First-principles data

| Formula | Symmetry | System | Method | Result |
|---|---|---|---|---|
| Si2PN3 | P21 | with the lattice vectors of Ge2PN3 | hybrid DFT (HSE06) | calculated band gap 2.72 eV |
| SnGe2S4Te2 | Cm | - | hybrid DFT (HSE06) | calculated band gap 0.00 eV |
| CS14 | R-3m | - | DD-r2SCANH | calculated smallest direct gap 4.323 eV |
| La6GdSe8 | Fm-3m | - | DFT (PBEsol) | lowest optical phonon at the zone centre (negative if imaginary) 64.59 cm⁻¹ |
| RuAu3Al4 | P4/mmm | - | DFT (r2SCAN) | volume 15.2 Å³/atom |
| TaRh2Al5 | I4/mmm | - | BLYP | density of states within about 0.2 eV of the Fermi level 0.170 states/eV per atom |
| Ga2Te2ClBr | P-1 | P-1 ordered phase, 50% dissimilar pairs | rVV10 | hole mass (harmonic mean over directions) 0.613 m_e; energy relative to the Cm order 0.298 meV/atom |
| Co4Al3Si | P4/mmm | at 10 GPa | DFT (LDA) | density of states within about 0.2 eV of the Fermi level 0.699 states/eV per atom; largest spin moment on one atom 0.000 μB; spin polarisation near the Fermi level 8.48 % |